Calculated properties

Cl6Li2Pd in P-31m
functional: DFT-HSE06
theoretical least direct gap: 2.04 eV

orthorhombic bismuth orthovanadate
functional: r²SCAN+rVV10
theoretical band gap: 2.72 eV

Al2Ge2Ra in P-3m1
functional: DFT-r2SCAN
volume: 25.9 Å³/atom

HgO4U in Cmmm
functional: DFT-HSE06
theoretical least direct gap: 3.71 eV

Mg2PtSi(0001) surface in P6_3/mmc
functional: r²SCAN+rVV10
surface energy: 1.05 J/m2

F4PdSr in I4/mcm
functional: r²SCAN, with faces that a learned potential relaxed and DFT didn't
formation energy of a 5 nm particle, from slabs that a learned potential relaxed and DFT didn't: -2.764 eV per atom

MgAu9 in P-3m1, pair: Au Mg
functional: a learned potential, in random cells that it relaxed and DFT didn't
ordering energy by a learned potential, in cells that it relaxed and DFT didn't: 11 meV per atom

Si: silicon with 1 B and 1 H added, and 3 Si removed, structure f21fdb
functional: DFT-r2SCAN
energy from the start: -0.58 eV

C6Yb in P6_3/mmc
functional: r²SCAN+rVV10
density: 5.73 g/cm³
energy above competing phases: 53 meV/atom
cohesive energy: 7.01 eV/atom
states at Fermi level: 0.25 per eV per atom

InAs on In4PAs3 at +1% strain, cation first
functional: DFT-PBEsol
size of the barrier's strain: 0.133 %

2H-CuO2Y in P6_3/mmc
functional: DFT-r2SCAN
theoretical least direct gap: 3.01 eV

Ac3Ir7B2 in R-3m
functional: DFT-r2SCAN
formation energy: -0.63 eV/atom